a free-standing (101) film of 8 cation layers cut from polar orthorhombic (Pca21) HfO2, polar axis c, bare | r²SCAN+rVV10 (remark: not checked against measurements) | energy of the parent bulk crystal relative to the bulk monoclinic (P21/c) phase: 44.8 meV per cation
a free-standing (110) film of 6 cation layers cut from tetragonal (P42/nmc) Hf0.5Zr0.5O2, indexed on a 3.6 × 3.6 × 5.2 Å cell, Hf and Zr in alternate planes, with 1 × (O replaced by 2 Cl) on each face per 26 Å² cell | r²SCAN on r²SCAN+rVV10 geometries (remark: not checked against measurements) | energy of the parent bulk crystal relative to the bulk monoclinic (P21/c) phase: 114.1 meV per cation
isolated slab with 6 metal-atom layers built from bulk ferroelectric Pca21 ZrO2 in the (001) orientation, polar axis: c, cell area: 27 Å², HCl uptake: 1 per face per cell, face labels: as-cut polarization | LDA on r²SCAN+rVV10 geometries (remark: not checked against measurements) | energy of the parent bulk crystal relative to the bulk monoclinic (P21/c) phase: 40.1 meV per cation